Formula & Symmetry & Case & Method & Average hole effective mass (HSE06) [m0] & measured \\
\hline
monoclinic HfSe$_2$S & P2$_1$/m & carriers: both & HSE06 with spin-orbit coupling where it matters, averaged at 300 K & 1.47 & - \\
trigonal AlSiP & P3m1 & - & HSE06 with spin-orbit coupling where it matters, averaged at 300 K, over all directions & 0.74 & - \\
orthorhombic Li$_2$SiAs$_2$ & Fdd2 & carriers: both & HSE06 with spin-orbit coupling where it matters, averaged at 300 K, over all directions & 0.62 & - \\
monoclinic diindium triselenide & Cm & carriers: both & HSE06 with spin-orbit coupling where it matters, averaged at 300 K, over all directions & 0.81 & - \\
monoclinic NaBa$_2$La$_2$AsS$_4$ & C2/m & carriers: holes & HSE06 with spin-orbit coupling where it matters, averaged at 300 K, over all directions & 1.25 & - \\
rhombohedral Si$_3$BC$_3$P & R3m & - & HSE06 with spin-orbit coupling where it matters, averaged at 300 K, over all directions & 0.69 & - \\
tetragonal thallium strontium fluoride (Tl$_2$SrF$_4$) & I4/mmm & - & HSE06 with spin-orbit coupling where it matters, averaged at 300 K, over all directions & 1.71 & - \\
K6NaMg7H8F13 & Cm & - & HSE06 with spin-orbit coupling where it matters, averaged at 300 K, over all directions & 1.57 & - \\
MgGa2N2 & R-3m & - & HSE06 with spin-orbit coupling where it matters, averaged at 300 K, over all directions & 0.50 & - \\
rhombohedral Y$_3$AsN$_4$ & R3m & - & HSE06 with spin-orbit coupling where it matters, averaged at 300 K, over all directions & 0.59 & - \\
alpha-mercury(II) iodide & - & carriers: both & HSE06 with spin-orbit coupling where it matters, averaged at 300 K & 0.63 & HgI2 (phase not stated): hole mass = 1.025 m_e (in the basal plane, polaron mass, at 5 K or lower, cyclotron resonance) \\
Ba4In8AsP7 & P3m1 & carriers: holes & HSE06 with spin-orbit coupling where it matters, averaged at 300 K, over all directions & 0.17 & - \\
orthorhombic Cd$_4$OS$_3$ & Pmn2$_1$ & - & HSE06 with spin-orbit coupling where it matters, averaged at 300 K, over all directions & 1.15 & - \\
orthorhombic ordered Na$_{0.5}$Li$_{0.5}$Ca$_2$SbO & Pmm2 & - & HSE06 with spin-orbit coupling where it matters, averaged at 300 K, over all directions & 0.29 & - \\
hexagonal titanium tin oxide (TiSnO$_3$) & P6$_3$22 & - & HSE06 with spin-orbit coupling where it matters, averaged at 300 K, over all directions & 0.47 & - \\
rhombohedral InSiAsSe & R3m & - & HSE06 with spin-orbit coupling where it matters, averaged at 300 K, over all directions & 0.34 & - \\